| compound | symmetry | system | functional | result |
|---|---|---|---|---|
| SrSiO3 | Pm-3m | (211) surface, ending in half a plane of O over SrSiO | DFT (r2SCAN) | Δz of surface O (positive away from the slab center) 0.28 Å |
| BaBi2O6 | P-31m, trigonal | (10-11)-oriented surface, terminated by O over O and Bi | DFT (r2SCAN) | Δz of surface O (positive away from the slab center) -0.08 Å |
| Sr2CuFeO3S | P4/nmm, tetragonal | (1 0 0)-oriented surface, terminated by Sr2CuFeO3S over Sr2CuFeO3S | DFT (r2SCAN) | Δz of surface Cu (positive away from the slab center) -0.39 Å; Δz of surface Fe (positive away from the slab center) -0.06 Å; Δz of surface S (positive away from the slab center) 0.13 Å |
| V5Se4 | C2/m, monoclinic | (2 0 -1)-oriented surface, terminated by Se over V | DFT (r2SCAN) | Δz of surface Se (positive away from the slab center) 0.05 Å |
| SbAsSe3 | P2_1/m, monoclinic | (1 1 3)-oriented surface, terminated by Se over SbAsSe, Se and Se | r2SCAN+rVV10 | Δz of surface Se (positive away from the slab center) -0.07 Å |
| Bi3SeS3 | P21/m | (100) surface, ending in Bi over 2 S | r2SCAN+rVV10 | Δz of surface Bi (positive away from the slab center) 0.10 Å |
| Ba3Au4In4 | Immm, orthorhombic | (0 0 1)-oriented surface, terminated by Au over 2 In | DFT (r2SCAN) | Δz of surface Au (positive away from the slab center) -0.54 Å |
| SmMo6S8 | R-3 | (11-20) surface, ending in half a plane of S over half a plane of S and Mo | DFT (r2SCAN) | Δz of surface S (positive away from the slab center) 0.08 Å |
| Y3AlN | Pm-3m, cubic | (1 1 1)-oriented surface, terminated by a half layer of N over Y3Al | DFT (r2SCAN) | Δz of surface N (positive away from the slab center) -0.41 Å |
| tetragonal copper manganese arsenide | - | (1 0 0)-oriented surface, terminated by a half layer of MnCuAs over MnCuAs | DFT (r2SCAN) | Δz of surface Mn (positive away from the slab center) -0.48 Å; Δz of surface Cu (positive away from the slab center) -0.45 Å; Δz of surface As (positive away from the slab center) -0.05 Å |
| NbRuP | Pnma, orthorhombic | (0 0 1)-oriented surface, terminated by Nb over P | DFT (r2SCAN) | Δz of surface Nb (positive away from the slab center) -0.16 Å |
| Rh3Te2 | Cmcm | (110) surface, ending in half a plane of Te over Te | DFT (r2SCAN) | Δz of surface Te (positive away from the slab center) -0.17 Å |